{"formula": "L10 AgAu", "xc": "PBE", "ρ_calc [g cm⁻³]": 14.24, "mean distance to the closest neighbouring atom [angstrom]": 2.908, "average distance d_avg from Au to the 12 nearest atoms [angstrom]": 2.929, "average distance d_avg from Ag to the 12 nearest atoms [angstrom]": 2.929}